First-principles data

| compound | space group | system | method | remark | result |
|---|---|---|---|---|---|
| Zr3Te2 | I4/mmm | - | r2SCAN+D3(BJ) | - | density of states within about 0.4 eV of the Fermi energy 0.605 states/eV per atom |
| MnFePt2Ni4 | Pmm2 | Pd substituting for Pt (next to 4 Mn, 6 Ni and 2 Pt), 1 in 8 | r2SCAN+rVV10 | - | density of states within about 0.4 eV of the Fermi energy 0.499 states/eV per atom; spin polarization near the Fermi level -36.59 %; total spin moment per cell 42.83 μB; largest local spin magnetic moment μ_spin 3.923 μB |
| La4SbP2Se | P2/m | C_P center (site 1 of 2), 1 of 8 replaced | r2SCAN meta-GGA | - | density of states within about 0.4 eV of the Fermi energy 0.275 states/eV per atom |
| PtBiAs | P213 | - | DFT (PBEsol) | - | density of states within about 0.4 eV of the Fermi energy 0.261 states/eV per atom |
| Mo2RuAl5 | P4/mmm | Fe substituting for Ru, 1 in 4 | r2SCAN meta-GGA | doubtful: the cells may be in different spin or electronic states, so their differences needn't come from the stated change | density of states within about 0.4 eV of the Fermi energy 0.532 states/eV per atom |
| Ti5V3C4 | Cm | neutral V vacancy (site 2 of 3), 36-atom cell | MS-B86bl | - | density of states within about 0.4 eV of the Fermi energy 0.738 states/eV per atom |
| Mn5Si3-type Zr5Si3 | P63/mcm | Ag substituting for Zr (8-fold site), 1 in 20 | r2SCAN+SOC | - | density of states within about 0.4 eV of the Fermi energy 0.520 states/eV per atom |
| Hf5ZrC3N3 | Amm2 | V_C (q = 0) center (next to 6 Hf), periodic cell with 24 atoms | HSE06 hybrid DFT | - | density of states within about 0.4 eV of the Fermi energy 0.217 states/eV per atom |
| CsCl-type NiAl | - | Mn_Ni center, 1 of 16 replaced | MS1 | - | density of states within about 0.4 eV of the Fermi energy 0.473 states/eV per atom |
| Zr2Ga | P63/mmc | neutral Ga vacancy, 36-atom cell | r2SCAN+SOC | - | density of states within about 0.4 eV of the Fermi energy 0.934 states/eV per atom |
| WReS2Te2 | Cm | - | HSE12s | - | density of states within about 0.4 eV of the Fermi energy 0.132 states/eV per atom |
| Nb4ZnC2P | P-6m2 | V_P (q = 0) center, periodic cell with 32 atoms | r2SCAN meta-GGA | - | density of states within about 0.4 eV of the Fermi energy 0.374 states/eV per atom |
| Fe4Co3Ni | Pmmm | V_Fe (q = 0) center (next to 6 Co and 2 Ni), periodic cell with 32 atoms | r2SCAN meta-GGA | - | density of states within about 0.4 eV of the Fermi energy 0.573 states/eV per atom; spin polarization near the Fermi level -51.79 %; total spin moment per cell 70.19 μB; largest local spin magnetic moment μ_spin 3.152 μB |
| LaScNi2Sn2 | C2/m | V_Ni (q = 0) center, periodic cell with 24 atoms | r2SCAN+rVV10 | - | density of states within about 0.4 eV of the Fermi energy 0.579 states/eV per atom |
| TiPt8 | I4/mmm | - | r2SCAN meta-GGA | - | density of states within about 0.4 eV of the Fermi energy 0.797 states/eV per atom |
| Ru2RhAl3 | P4/mmm | V_Al (q = 0) center (next to 4 Rh and 4 Ru), periodic cell with 24 atoms | HSE06 hybrid DFT | - | density of states within about 0.4 eV of the Fermi energy 0.538 states/eV per atom |
| Ni3Cu3S8 | R-3m | - | mBEEF | - | density of states within about 0.4 eV of the Fermi energy 0.617 states/eV per atom |
| Pt13Ag3 | P-6m2 | - | DFT (PBEsol) | - | density of states within about 0.4 eV of the Fermi energy 1.091 states/eV per atom |
| LaAu2Ge2 | I4/mmm | Cd_Au center, 1 of 10 replaced | DFT (PBEsol) | - | density of states within about 0.4 eV of the Fermi energy 0.279 states/eV per atom |
| CaAg6In6 | C2/m | - | DFT (PBEsol) | - | density of states within about 0.4 eV of the Fermi energy 0.337 states/eV per atom |
| NbSn2S3Se3 | P3m1 | As substituting for Se (site 1 of 3), 1 in 12 | r2SCAN+rVV10 | - | density of states within about 0.4 eV of the Fermi energy 0.219 states/eV per atom |
| Ba5Zn3Cd3 | P-6m2 | - | optB86b-vdW | - | density of states within about 0.4 eV of the Fermi energy 0.916 states/eV per atom |
| Ti2Pt9Ge | P4/mmm | - | MVS | - | density of states within about 0.4 eV of the Fermi energy 0.483 states/eV per atom |
| ordered Hf0.5Zr0.5Ir3 | P4/mmm | - | r2SCAN meta-GGA | - | density of states within about 0.4 eV of the Fermi energy 0.703 states/eV per atom |
| δ-Al3Ni2 | P-3m1 | Pt_Al center (6-fold site), 1 of 18 replaced | BEEF-vdW | - | density of states within about 0.4 eV of the Fermi energy 0.396 states/eV per atom |
| Ba2MgSbO6 | Fm-3m | O_i (q = 0) center, periodic cell with 30 atoms | HSE06 hybrid DFT | - | density of states within about 0.4 eV of the Fermi energy 0.428 states/eV per atom |
| Nb3Mo3PtAl | R3 | - | BEEF-vdW | - | density of states within about 0.4 eV of the Fermi energy 1.075 states/eV per atom |
| FeB-type ZrGe | - | Ta_Zr center, 1 of 16 replaced | HISS | doubtful: the average over energy may be far from the value at the Fermi level itself, and can even change the other way | density of states within about 0.4 eV of the Fermi energy 0.227 states/eV per atom |
| Ca5Sb3 | P63/mcm | - | HSE12s | - | density of states within about 0.4 eV of the Fermi energy 0.234 states/eV per atom |
| Zr5Pb3P | P63/mcm | V_Pb (q = 0) center, periodic cell with 36 atoms | HSE06 hybrid DFT | - | density of states within about 0.4 eV of the Fermi energy 0.502 states/eV per atom |
| Hf3Zr2C3N2 | Cm | H_C center (site 1 of 3), 1 of 9 replaced | DFT (PBEsol) | - | density of states within about 0.4 eV of the Fermi energy 0.228 states/eV per atom |
| NbRh2Cu | P4/mmm | Pd_Cu center, 1 of 8 replaced | HSE06 hybrid DFT | - | density of states within about 0.4 eV of the Fermi energy 0.170 states/eV per atom |